First-principles data

r2SCAN meta-GGA predicts that Hf2MoC2N (Imm2) has a lattice constant a of 3.210 Å, a lattice constant b of 4.460 Å, a lattice constant c of 9.688 Å, a density of 11.76 g/cm³, a mean distance to the nearest neighbour of 2.214 Å and a mean distance from Hf to its 6 nearest neighbours of 2.256 Å. r2SCAN meta-GGA predicts that Cs2SrCdCl6 (Fm-3m) has a lattice constant a of 10.91 Å. r²SCAN+rVV10 gives V substituting for Sb (site 2 of 2) in GeSb2Te4 (R3m) (1 in 8) a lattice constant a of 4.193 Å, a lattice constant c of 42.48 Å, a mean distance from the doped site to its 6 nearest neighbours of 2.857 Å and a change in volume per atom of -2.291 %. r2SCAN meta-GGA gives Ag3BiS2Se2 (P1) a lattice constant a of 5.945 Å, a lattice constant b of 5.985 Å, a lattice constant c of 7.281 Å, a density of 5.907 g/cm³, a mean distance to the nearest neighbour of 2.541 Å and a mean distance from Bi to its 4 nearest neighbours of 2.638 Å. r2SCAN meta-GGA predicts that iodine incorporated on the selenium sublattice in Cu3AsSe4 (I-42m) (on 1 of 16 sublattice sites) has a lattice constant a of 5.572 Å, a lattice constant c of 11.28 Å, a mean distance from the doped site to its 4 nearest neighbours of 2.745 Å and a change in volume per atom of 2.165 %. r2SCAN meta-GGA gives Mn substituting for Pd in PtPdNi6 (P4/mmm) (1 in 4) a lattice constant a of 3.615 Å, a lattice constant c of 7.216 Å, a mean distance from the doped site to its 12 nearest neighbours of 2.530 Å and a change in volume per atom of -0.252 %. r2SCAN meta-GGA gives lithium incorporated on the manganese sublattice in Cu3Au-type MnPt3 (on 1 of 8 sublattice sites) a lattice constant a of 3.901 Å, a mean distance from the doped site to its 12 nearest neighbours of 2.748 Å and a change in volume per atom of -0.608 %. r2SCAN meta-GGA gives a sheet of InGaSeTe a lattice constant a of 4.053 Å and a height between the outermost atoms of 5.175 Å. r2SCAN meta-GGA gives antimony incorporated on the zirconium sublattice (6-fold site) in hexagonal ZrO (P-62m) (16.7% Sb doping) a lattice constant a of 5.271 Å, a lattice constant c of 3.463 Å, a mean distance from the doped site to its 6 nearest neighbours of 2.568 Å and a change in volume per atom of 7.926 %. r2SCAN meta-GGA predicts that vanadium incorporated on the copper sublattice in chalcopyrite CuGaSe2 (on 1 of 10 sublattice sites) has a lattice constant a of 5.656 Å, a lattice constant c of 11.06 Å, a mean distance from the doped site to its 4 nearest neighbours of 2.515 Å and a change in volume per atom of 1.352 %. r2SCAN meta-GGA gives germanium incorporated on the indium sublattice in ordered In0.2Al0.8P (I-4m2) (on 1 of 5 sublattice sites) a lattice constant a of 3.918 Å, a lattice constant c of 27.77 Å, a mean distance from the doped site to its 4 nearest neighbours of 2.398 Å and a change in volume per atom of -0.854 %. r2SCAN meta-GGA gives niobium incorporated on the palladium sublattice in TiPdGe (P-62m) (16.7% Nb doping) a lattice constant a of 6.790 Å, a lattice constant c of 3.550 Å, a mean distance from the doped site to its 4 nearest neighbours of 2.603 Å and a change in volume per atom of 1.236 %.